{"formula": "gaseous WEtCl5", "case": "name: pentachloro(ethyl)tungsten", "xc": "G0W0@ωB97X-D3(BJ)//ωB97X-D3(BJ)", "remark": "not checked against measurements", "vertical ionization energy from occupied level 1 (counted from the HOMO, degenerate levels as one) [eV]": 10.1, "vertical ionization energy from occupied level 2 (counted from the HOMO, degenerate levels as one) [eV]": 10.9, "vertical ionization energy from occupied level 3 (counted from the HOMO, degenerate levels as one) [eV]": 11.4, "vertical ionization energy from occupied level 4 (counted from the HOMO, degenerate levels as one) [eV]": 11.7, "vertical ionization energy from occupied level 5 (counted from the HOMO, degenerate levels as one) [eV]": 12.3, "vertical ionization energy from occupied level 6 (counted from the HOMO, degenerate levels as one) [eV]": 12.5}
{"formula": "gaseous SiHFClBr", "case": "name: bromochlorofluorosilane", "xc": "G0W0@ωB97X-D3(BJ)//ωB97X-D3(BJ)", "vertical ionization energy from occupied level 1 (counted from the HOMO, degenerate levels as one) [eV]": 11.6, "vertical ionization energy from occupied level 2 (counted from the HOMO, degenerate levels as one) [eV]": 12.5, "vertical ionization energy from occupied level 3 (counted from the HOMO, degenerate levels as one) [eV]": 13.0, "vertical ionization energy from occupied level 4 (counted from the HOMO, degenerate levels as one) [eV]": 13.9, "vertical ionization energy from occupied level 5 (counted from the HOMO, degenerate levels as one) [eV]": 14.3, "vertical ionization energy from occupied level 6 (counted from the HOMO, degenerate levels as one) [eV]": 16.7}
{"formula": "gaseous Zn(dmae)", "case": "name: (2-dimethylaminoethoxo)zinc", "xc": "G0W0@ωB97X-D3(BJ)//ωB97X-D3(BJ)", "remark": "not checked against measurements", "vertical ionization energy from occupied level 1 (counted from the HOMO, degenerate levels as one) [eV]": 7.0, "vertical ionization energy from occupied level 2 (counted from the HOMO, degenerate levels as one) [eV]": 8.9, "vertical ionization energy from occupied level 3 (counted from the HOMO, degenerate levels as one) [eV]": 9.2, "vertical ionization energy from occupied level 4 (counted from the HOMO, degenerate levels as one) [eV]": 9.4, "vertical ionization energy from occupied level 5 (counted from the HOMO, degenerate levels as one) [eV]": 10.4, "vertical ionization energy from occupied level 6 (counted from the HOMO, degenerate levels as one) [eV]": 10.7}
{"formula": "gaseous V(NMe2)4", "case": "name: tetrakis(dimethylamido)vanadium", "xc": "G0W0@ωB97X-D3(BJ)//ωB97X-D3(BJ)", "remark": "not checked against measurements", "vertical ionization energy from occupied level 1 (counted from the HOMO, degenerate levels as one) [eV]": 7.2, "vertical ionization energy from occupied level 2 (counted from the HOMO, degenerate levels as one) [eV]": 7.7, "vertical ionization energy from occupied level 3 (counted from the HOMO, degenerate levels as one) [eV]": 8.1, "vertical ionization energy from occupied level 4 (counted from the HOMO, degenerate levels as one) [eV]": 9.0, "vertical ionization energy from occupied level 5 (counted from the HOMO, degenerate levels as one) [eV]": 10.9, "vertical ionization energy from occupied level 6 (counted from the HOMO, degenerate levels as one) [eV]": 11.0}
{"formula": "gaseous ZnCl(O2CH)", "case": "name: chloro(formato)zinc", "xc": "G0W0@ωB97X-D3(BJ)//ωB97X-D3(BJ)", "vertical ionization energy from occupied level 1 (counted from the HOMO, degenerate levels as one) [eV]": 11.5}
{"formula": "gaseous NbH4", "case": "name: niobium tetrahydride", "xc": "G0W0@ωB97X-D3(BJ)//ωB97X-D3(BJ)", "remark": "not checked against measurements", "vertical ionization energy from occupied level 1 (counted from the HOMO, degenerate levels as one) [eV]": 8.4, "vertical ionization energy from occupied level 2 (counted from the HOMO, degenerate levels as one) [eV]": 11.3, "vertical ionization energy from occupied level 3 (counted from the HOMO, degenerate levels as one) [eV]": 11.6, "vertical ionization energy from occupied level 4 (counted from the HOMO, degenerate levels as one) [eV]": 12.1}
{"formula": "gaseous AlH(OSiH3)", "case": "name: hydrido(siloxo)aluminium", "xc": "G0W0@ωB97X-D3(BJ)//ωB97X-D3(BJ)", "remark": "not checked against measurements", "vertical ionization energy from occupied level 1 (counted from the HOMO, degenerate levels as one) [eV]": 8.2, "vertical ionization energy from occupied level 2 (counted from the HOMO, degenerate levels as one) [eV]": 11.7, "vertical ionization energy from occupied level 3 (counted from the HOMO, degenerate levels as one) [eV]": 12.2, "vertical ionization energy from occupied level 4 (counted from the HOMO, degenerate levels as one) [eV]": 13.0, "vertical ionization energy from occupied level 5 (counted from the HOMO, degenerate levels as one) [eV]": 13.8, "vertical ionization energy from occupied level 6 (counted from the HOMO, degenerate levels as one) [eV]": 15.5}
{"formula": "gaseous Mo(NtBu)", "case": "name: (tert-butylimido)molybdenum", "xc": "G0W0@ωB97X-D3(BJ)//ωB97X-D3(BJ)", "remark": "not checked against measurements; a ground state's spin is unsure", "vertical ionization energy from occupied level 1 (counted from the HOMO, degenerate levels as one) [eV]": 5.8, "vertical ionization energy from occupied level 2 (counted from the HOMO, degenerate levels as one) [eV]": 7.0, "vertical ionization energy from occupied level 3 (counted from the HOMO, degenerate levels as one) [eV]": 8.1, "vertical ionization energy from occupied level 4 (counted from the HOMO, degenerate levels as one) [eV]": 10.4, "vertical ionization energy from occupied level 5 (counted from the HOMO, degenerate levels as one) [eV]": 12.5, "vertical ionization energy from occupied level 6 (counted from the HOMO, degenerate levels as one) [eV]": 12.8}
{"formula": "gaseous MoCpH(CO)3", "case": "name: tricarbonyl(cyclopentadienyl)hydridomolybdenum", "xc": "G0W0@ωB97X-D3(BJ)//ωB97X-D3(BJ)", "remark": "not checked against measurements", "vertical ionization energy from occupied level 1 (counted from the HOMO, degenerate levels as one) [eV]": 7.9, "vertical ionization energy from occupied level 2 (counted from the HOMO, degenerate levels as one) [eV]": 9.9, "vertical ionization energy from occupied level 3 (counted from the HOMO, degenerate levels as one) [eV]": 10.8, "vertical ionization energy from occupied level 4 (counted from the HOMO, degenerate levels as one) [eV]": 13.4, "vertical ionization energy from occupied level 5 (counted from the HOMO, degenerate levels as one) [eV]": 13.8, "vertical ionization energy from occupied level 6 (counted from the HOMO, degenerate levels as one) [eV]": 14.1}
{"formula": "gaseous W(CO)(PH3)", "case": "name: carbonyl(phosphine)tungsten", "xc": "G0W0@ωB97X-D3(BJ)//ωB97X-D3(BJ)", "remark": "not checked against measurements", "vertical ionization energy from occupied level 1 (counted from the HOMO, degenerate levels as one) [eV]": 6.4, "vertical ionization energy from occupied level 2 (counted from the HOMO, degenerate levels as one) [eV]": 6.9, "vertical ionization energy from occupied level 3 (counted from the HOMO, degenerate levels as one) [eV]": 7.1, "vertical ionization energy from occupied level 4 (counted from the HOMO, degenerate levels as one) [eV]": 7.1, "vertical ionization energy from occupied level 5 (counted from the HOMO, degenerate levels as one) [eV]": 7.2, "vertical ionization energy from occupied level 6 (counted from the HOMO, degenerate levels as one) [eV]": 7.4}
{"formula": "gaseous NH2F", "case": "name: fluoroamine", "xc": "G0W0@ωB97X-D3(BJ)//ωB97X-D3(BJ)", "vertical ionization energy from occupied level 1 (counted from the HOMO, degenerate levels as one) [eV]": 11.6, "vertical ionization energy from occupied level 2 (counted from the HOMO, degenerate levels as one) [eV]": 14.5, "vertical ionization energy from occupied level 3 (counted from the HOMO, degenerate levels as one) [eV]": 16.3, "vertical ionization energy from occupied level 4 (counted from the HOMO, degenerate levels as one) [eV]": 18.2, "vertical ionization energy from occupied level 5 (counted from the HOMO, degenerate levels as one) [eV]": 18.9}
{"formula": "gaseous SnCl4(OMe2)", "case": "name: tetrachloro(dimethyl ether)tin", "xc": "G0W0@ωB97X-D3(BJ)//ωB97X-D3(BJ)", "vertical ionization energy from occupied level 1 (counted from the HOMO, degenerate levels as one) [eV]": 11.3}